## L21 GaCu2Sc, (110) slab, 6.5 Å slab
DFT-r2SCAN results
DOS within ~0.2 eV of EF: 0.490 states/eV per atom

## wurtzite-stannite copper cadmium germanium sulfide [Pmn2_1], Hg(Cd) center, 25% Hg doping
DFT-HSE06 results
lattice constant a: 7.737 Å
unit-cell parameter b: 6.593 Å
cell parameter along the c axis: 6.327 Å
mean distance between the dopant and its 4 nearest neighbours: 2.563 Å
relative change in volume per atom: 0.116 %

## TiTl2LiCl6, (10-10)-cut slab, ≈12-Å-thick layer with the outermost Cl substituted by Br, indices in the ordered crystal's lattice basis
DFT-HSE06 results
highest spin moment of any atom: 0.849 μ_B

## Ge5Te6 [C2/m], neutral Te vacancy (site 2 of 3), 33-atom cell, Ge-rich
PET-MAD-S 1.6 (machine-learned potential) results
remark: doubtful: it includes the strain energy of another functional's geometry
ΔEf: 0.28 eV

## Zn3S2Te [P3m1], (11-20) slab, 5.9 Å slab
optB88-vdW results
calculated lowest direct bandgap: 2.224 eV

## W3MoTe8 [Pm]
r2SCAN+D3(BJ) results
mean atomic volume: 26.0 Å³ per atom

## NiAs-type titanium monoselenide, substitutional vanadium impurity at the titanium site, 1/18 substitution
r2SCAN+SOC results
substitution energy E_sub: 1.32 eV

## VHf2Te6 [C2/m]
HSE06+D3(BJ) results
remark: doubtful: it includes the strain energy of another functional's geometry
ΔEf: -0.79 eV atom⁻¹

## LaNa2SbTe4 [P2/m]
DFT-HSE06 results
mean atomic volume: 33.3 Å³ per atom

## Al4CuPt3Ca2 [C222], Cd(Al) center (site 1 of 3), 1/12 substitution
r2SCAN+rVV10 results
substitution energy E_sub: 1.18 eV

## Fe4Cs7F15 [P2_1/c]
DFT-r2SCAN results
highest spin moment of any atom: 3.550 μ_B

## Cd4ZnSTeSe3 [C2]
PET-MAD-S 1.6 (machine-learned potential) results
ΔEf: -0.74 eV atom⁻¹

## Sn2AgRh2 [P4/mbm], (100) slab, 11.3 Å slab
MACE-MPA-0 (machine-learned potential) results
surface formation energy: 1.18 J m-2

## Zn2CdS2Se [R3m], (11-20) slab, 3.9 Å slab
DFT-HSE06 results
mean NN distance: 2.317 Å
separation of the film's two opposite outermost atomic planes: 2.806 Å
minimum atomic pair distance r_min: 2.254 Å

## NbLi2O3 [C2/m], (010) slab, 8.8 Å slab
HSE12+SOC results
calculated lowest direct bandgap: 3.124 eV

## diiron silicide (Fe2Si) [P-3m1], (11-20) slab, 5.8 Å slab
DFT-PBEsol results
total magnetic moment per atom: 1.06 μ_B/atom